First-principles data

Within B2GP-PLYP-D3(BJ)//ωB97X-D3(BJ), gaseous MnCl(CO)5 (name: pentacarbonylchloromanganese) (remark: not checked against measurements; the double hybrid and the other functionals disagree) is found to have an IE_v of 9.64 eV.
the reaction Ru(dmbd)(CO)3* → Ru(CO)3* + dmbd* on Ru(0001) precovered with 7.5 NH per nm² (1.59 nm² cell, dmbd: 2,3-dimethylbutadiene) was studied in harmonic transition-state theory on r2SCAN+rVV10//rev-vdW-DF2 (remark: the same calculation in rev-vdW-DF2 missed its lab check on clean surfaces' barriers; a lower path may have been missed; only an estimate, as no saddle converged; may be too fast, as any rise to the separated fragments isn't counted), where its log10 of the forward rate constant in s⁻¹ at 200 °C equals -0.3, its log10 of the forward rate constant in s⁻¹ at 300 °C equals 2.4, its log10 of the forward rate constant in s⁻¹ at 400 °C equals 4.3 and its common logarithm of the reaction probability per surface collision from the gas phase at 300 °C, layer blocking not included equals 0.0.
Within transition-state theory on rev-vdW-DF2//r2SCAN+rVV10, 1-hexyne adsorbed on pristine TiN(100) (1.16 nm² cell, gas at 10 Pa) (remark: not checked against measurements) is found to have a log₁₀ of the equilibrium fractional surface coverage of the undissociated molecule at 250 °C, reactions excluded of -7.3.
the gas-phase dissociation InFI2 → InFI + I was studied in CCSD(T)//ωB97X-D3(BJ) (remark: not checked against measurements), where its bond dissociation energy D_0 equals 2.55 eV.
a polar tetragonal (P4mm) BaTiO3(001) slab between the (001) faces of two short-circuited iron electrodes (17 cation planes thick, ending in TiO2, bcc Fe strained to fit the film, abrupt single-domain model, planes counted from the interface that the polarization points away from) was studied in r2SCAN+rVV10 (remark: not checked against measurements), where its layer-projected DOS at the Fermi energy, cation layer 13 equals 0.098 per eV per cation, its layer-projected DOS at the Fermi energy, cation layer 14 equals 0.0012 per eV per cation, its layer-projected DOS at the Fermi energy, cation layer 15 equals 0.071 per eV per cation, its layer-projected DOS at the Fermi energy, cation layer 16 equals 0.0028 per eV per cation and its layer-projected DOS at the Fermi energy, cation layer 17 equals 0.19 per eV per cation.
An ordered alloy with C substituting for 1 of 8 As atoms in gallium(III) arsenide (F-43m) (neutral Ga8As7C cell of symmetry F-43m, in tension along [111], other stresses relaxed) was studied in r2SCAN meta-GGA, where its stored elastic energy at 13.1% elongation equals 120.4 meV/atom, its stored elastic energy at 13.8% elongation equals 129.8 meV/atom, its stored elastic energy at 14.4% elongation equals 139.1 meV/atom and its stored elastic energy at 15% elongation equals 148.5 meV/atom.
An N atom (bonded to 5 Ta at 2.06 to 2.26 Å; in the electrode's outer plane) in a stack of amorphous Al2O3 film with TaN(001) top and bottom electrodes and 4.8 × 10¹⁴ cm⁻² of extra oxygen was studied in r2SCAN meta-GGA (remark: one small model of the interface; the stack has a lower, rebuilt form), where its ground-state QTAIM charge of N equals -1.76 e.
Within PBE0-D3(BJ), gaseous Zr(OMe)4(SMe2) is found to have a smallest Zr-O interatomic distance, central atom to ligand of 1.927 Å, a largest Zr-O separation between central Zr and a ligand O of 1.975 Å, a coordination bond length Zr-S, central atom to ligand of 2.930 Å, an IAO atomic charge at the Zr centre of 1.56 e and a q_Bader(Zr), central atom of 2.63 e.
Within r2SCAN meta-GGA, interstitial Cu in amorphous MgAl2O4 (charge +1, mean over cells) (remark: a learned potential made the glass) is found to have a Bader charge of Cu at the transition state of migration of 0.59 e, a total spin moment at the transition state (TS) of the hop of 0 μ_B, a d_min(Cu–X), X = any atom, migration saddle point of 1.85 Å and an elastic strain energy of the glass network at the migration transition state of 2.30 eV.
A hydrogen–nitrogen defect pair (H_i–N_i) in 4H-silicon carbide (4H polytype, charge +1, Cs symmetry, atom: the defect's N, with 1 C and 2 Si as neighbours) was studied in r2SCAN meta-GGA, where its largest eigenvalue of the on-site force-constant matrix (all other atoms held fixed) equals 58.9 eV/Å², its intermediate principal value of the onsite force-constant tensor Φii (all other atoms clamped) equals 35.2 eV/Å² and its minimum principal value of the onsite force-constant tensor Φii (all other atoms clamped) equals 6.52 eV/Å².
Within transition-state theory on rev-vdW-DF2//r2SCAN+rVV10, bis(cyclopentadienyl)dimethylhafnium adsorbed on a full inhibitor layer of trimethoxy(propyl)silane (bound by Si(nPr)(OMe)3 + H* → SiC5H13O2* + CH4O; 2.5 per nm²), less one molecule per cell, on amorphous HfO2 surface bearing 6.7 OH groups per nm² (1.19 nm² cell, gas at 10 Pa) (remark: not checked against measurements; one patch of a glass that a learned potential made; with estimated vibrations) is found to have a log₁₀ of the equilibrium fractional surface coverage of the undissociated molecule at 250 °C, reactions excluded of -6.0.
a pair of neutral Ar and Co atoms in vacuum (lowest electronic state found, head-on collision, by centre-of-mass energy) was studied in scalar-relativistic r2SCAN (remark: not checked against measurements; r2SCAN's free Co atom has a configuration that isn't the lowest in CCSD(T)), where its closest-approach distance at 1 eV equals 1.959 Å, its closest-approach distance at 3 eV equals 1.708 Å, its closest-approach distance at 10 eV equals 1.431 Å, its closest-approach distance at 30 eV equals 1.181 Å and its closest-approach distance at 100 eV equals 0.900 Å.
An O atom (neighbours Ga at 1.82 Å (which has 4 O), In at 2.02 Å (4 O), Zn at 2.02 Å (5 O); 2.89 Å from the defect) at interstitial H (charge -1; as H on metal; nearest metals Zn at 1.6 Å, In at 1.8 Å, In at 3.4 Å, In at 3.4 Å and Zn at 3.4 Å) in amorphous InGaZnO4 (cooled at 3 K/ps) was studied in r2SCAN meta-GGA (remark: such values missed their lab check; a learned potential made the glass; usually not the lowest form at this charge; includes a lasting rearrangement of the glass; the sign means little, as η is near 1), where its ¹⁷O C_Q equals -4.20 MHz and its quadrupole asymmetry parameter η equals 0.97.
Within PBEsol ΔSCF on r2SCAN+rVV10 geometries, a Hf atom (in Cl3Hf; bonded to 3 Cl, and to 2 N of the surface) of the adsorbed product of the step N-H* + HfCl4 → N-HfCl3* + HCl on AlN(10-10), with one NH2 on each top Al and one H on each top N (coverage 1.08 per nm²) (remark: its lab check passed, but had no case like this; its calibration, in a metal, may not carry over; the product may have lower forms; less sure for a transition metal in a compound) is found to have a BE(Hf 4f7/2) relative to E_vac of the surface prior to adsorption (single-line experimental calibration) of 20.16 eV.
The reaction Si-N + H2O → Si-OH + H-N of one molecule with one Si-N bond in non-crystalline SiCN hydrogenated to 39 at.% H (cell formula Si36N22C28H54) (at one 1.72 Å bond picked as typical, with the attacked Si bonded to 3 N and 1 C, and the leaving N to 1 H and 2 Si at angles of 118° and 128° to the bond, in the product) was studied in r2SCAN+rVV10 (remark: the glass is a bond-switching model), where its atoms-in-molecules (AIM) charge on the Si undergoing attack equals 3.09 e, its partial charge (Bader) on the leaving N equals -1.63 e, its QTAIM charge of the molecule's O atom equals -1.53 e and its QTAIM charge of the transferred H atom equals 0.48 e.
Within r2SCAN meta-GGA, substitutional chromium on the silicon site in β-silicon nitride (P63/m) (in its lowest form at each charge) (remark: not checked against measurements) is found to have a charge-state -1 relaxation volume, Fermi level pinned to the valence band edge of 7.6 Å³ and a trace of the relaxation volume tensor for q = -1, EF at the CBM of 5.3 Å³.
Within optB86b-vdW on r2SCAN geometries, vacancy-assisted ruthenium migration in zirconium monocarbide (Fm-3m) (on Zr's site, paired with a vacancy of Zr) (remark: not checked against measurements; a lower resting form isn't counted) is found to have an Eb(solute–vacancy), with Eb > 0 for attraction of 1.20 eV.
Within r2SCAN-D4//ωB97X-D3(BJ), the gas-phase dissociative electron attachment e⁻ + SiCpH3 → SiCpH2⁻ (rearranged) + H (remark: not checked against measurements) is found to have a thermodynamic threshold energy at 0 K of 2.21 eV.
Within ωB97M-V//PBE0-D3(BJ), the gas-phase reaction TeH(SMe) → Te + MeSH (remark: not checked against measurements; spin-orbit coupling is treated only roughly) is found to have an enthalpy of reaction at 298 K of 111.2 kJ/mol, a ΔrG (298 K, 1 bar) of 78 kJ/mol, a ΔrG (500 K, 1 bar) of 55 kJ/mol and a ΔrG (700 K, 1 bar) of 33 kJ/mol.
Within LDA on r2SCAN+rVV10 geometries, an O vacancy at the 180° domain wall on (010) in polar orthorhombic (Pca2₁) Hf0.5Zr0.5O2 (with the tetragonal pattern reversed and the polar layers in register, which is locally Pbca, cations ordered in planes that alternate along c, charge +1, defect at (0.25, 0.25, 0.25) of the non-polar parent's cell, 4-fold O site, one defect per 53 Å² of wall, wall moving with oxygen crossing the cation plane) (remark: not checked against measurements) is found to have a domain-wall motion barrier without the defect, for the same wall area of 0.766 eV.
Within ωB97M-V//ωB97X-D3(BJ), the gas-phase dissociative electron attachment e⁻ + Pt(CO)3(NH3) → Pt(CO)2(NH3)⁻ (as loosely held pieces) + CO (remark: not checked against measurements) is found to have a thermodynamic threshold energy at 0 K of 0.05 eV.
Within TASK on r2SCAN geometries, GaAs (F-43m) with Si on 6.25% of the As sites (1.4×10²¹ cm⁻³) (periodic array of neutral dopants, at the undoped r2SCAN lattice, no spin-orbit coupling) (remark: the same calculation in HSE06 missed its lab check) is found to have a Burstein–Moss shift ΔEBM (undoped host, rigid bands, same hole concentration) of 0.637 eV, a Drude effective mass for an equal density of holes in the rigid bands of the undoped host of 0.425 m₀ and an unscreened plasma energy of the undoped host in the rigid-band approximation at the same hole concentration of 2.11 eV.
a free-standing (0001) film of 4 cation layers cut from wurtzite (P63mc) ZnO (bare, faces named by its polarization as cut) was studied in r2SCAN on r2SCAN+rVV10 geometries (remark: not checked against measurements; the film left that phase as it relaxed, and what it became depends on the search), where its surface excess energy per unit area relative to the parent crystal, averaged over both sides equals 1.263 J/m^2, its ΔE vs. bulk WZ (P63mc) equals 356.2 meV per cation and its vacuum level step across the film (positive-polarization side minus negative-polarization side) equals 0.00 eV.
Within rev-vdW-DF2 with HSE06 band edges, Cl on F's site in alpha-AlF3 (R-3c) (with the pure elements as reservoirs) (remark: not checked against measurements) is found to have a formation energy ΔEf with the Fermi level at the center of the bandgap of 3.78 eV and a thermodynamically stable charge state at EF = E_VBM + Eg/2 of 0.00 e.
gaseous ReO2F (name: fluorodioxorhenium) was studied in binary-encounter-Bethe (BEB) theory on Hartree-Fock orbitals with an ωB97M-V threshold (remark: not checked against measurements; Hartree-Fock's electronic state may differ from DFT's), where its ⟨σ_ion v⟩ for Maxwellian electrons at kT_e = 2 eV equals 8.5e-17 m³/s, its ⟨σ_ion v⟩ for Maxwellian electrons at kT_e = 3 eV equals 7.9e-16 m³/s, its ⟨σ_ion v⟩ for Maxwellian electrons at kT_e = 5 eV equals 6.1e-15 m³/s and its ⟨σ_ion v⟩ for Maxwellian electrons at kT_e = 10 eV equals 3.8e-14 m³/s.
Within rev-vdW-DF2, SiCl3N(C(CH3)(NCH3))(CH3) adsorbed on Ni-terminated δ-Ni2Si(100) (axes b < a < c) (remark: this method missed its lab check on binding energies; a lower, chelated state may have been missed; some starts fell apart, so it may be short-lived) is found to have a harmonic free energy of adsorption at 10 Pa and 200 °C of 0.09 eV, a harmonic free energy of adsorption at 10 Pa and 300 °C of 0.40 eV and a harmonic free energy of adsorption at 10 Pa and 400 °C of 0.71 eV.
adsorbed PF3 on β-phase Mo2N(001) with a mixed Mo–N termination was studied in RPBE//rev-vdW-DF2 (remark: the same calculation in rev-vdW-DF2 missed its lab check on binding energies; some starts fell apart, so it may be short-lived), where its harmonic free energy of adsorption at 10 Pa and 200 °C equals 0.48 eV, its harmonic free energy of adsorption at 10 Pa and 300 °C equals 0.73 eV and its harmonic free energy of adsorption at 10 Pa and 400 °C equals 0.97 eV.
Substitutional chromium on the hafnium site in ordered Hf0.5Zr0.5O2 (Pc) (an ordered alloy, in its lowest form at each charge) was studied in DD-r2SCAN (remark: not checked against measurements), where its Ω_rel at q = 0 equals -2.9 Å³.
Within r2SCAN + a Boltzmann size-effect model, CuAuSn (I4/mmm) ((110) top surface, current in that plane and perpendicular to [1-10], single crystal with fully diffuse surfaces) (remark: not checked against measurements; its bulk resistivity comes from a calculation that missed its lab check) is found to have a ρ_film (5 nm, 295 K) of 26.3 micro-ohm cm, a ρ_film (10 nm, 295 K) of 21.4 micro-ohm cm and a ρ_film (20 nm, 295 K) of 18.5 micro-ohm cm.
one added water molecule (whole or as two hydroxyls) in amorphous In-Zn oxide (In:Zn = 1:3) (at a site beside a void where it rests at charge 0 as two hydroxyls, with O bonded to Zn at 1.95 Å, Zn at 2.09 Å, Zn at 2.13 Å, and O bonded to Zn at 2.01 Å, In at 2.19 Å, Zn at 2.46 Å, Fermi level at the conduction band minimum, against water vapour) was studied in HISS (remark: a learned potential made the glass; not checked against measurements, and a related check on crystals missed; without dispersion; one site in one model; includes a lasting rearrangement of the glass), where its E_f (q = 0) equals -0.77 eV.
the reactant complex (RC) for the ligand-exchange reaction NbF5 + Al(C2H5)3 → Nb(C2H5)F4 + Al(C2H5)2F in the gas phase (singlet) was studied in ωB97X-D3(BJ), where its entropy relative to the separated reactants at 298 K and 1 bar equals -177.6 J/(mol K), its length of the additional Nb-C bond between the two reactants equals 3.05 Å, its Mayer bond order (MBO) of the additional Nb–C bond linking the reactants equals 0.20, its length of the additional Nb-H bond between the two reactants equals 2.26 Å, its Mayer bond order (MBO) of the additional Nb–H bond linking the reactants equals 0.15 and its sum of Hirshfeld atomic charges Σq over the fragment from reactant 1 equals 0.14 e.
one Ti atom on suspended single-layer 1H-WSe2 with a pair of neighbouring V_Se in the upper face was studied in HSE06+rVV10 on r2SCAN+rVV10 geometries (remark: the same calculation in r2SCAN+rVV10 missed its lab check; the top is a crossing of two electronic states), where its energy at the penetration transition state, referenced to the free atom equals -1.31 eV and its transition-state energy for passing through the sheet, relative to an adatom on the pristine sheet equals 0.05 eV.